Mo(110), with half a layer of O in threefold hollows (2×1), band of the bend of SH bonded to three Mo (the lower in wavenumber of 2 such; one mode per cell) at the reacting site after the step H2S → SH* + H* (H2S dissociates at a bond to H), 1.1 nm² cell by rev-vdW-DF2 (remark: such values missed their lab check in r2SCAN+rVV10; the product may have lower forms) → harmonic wavenumber 467 cm-1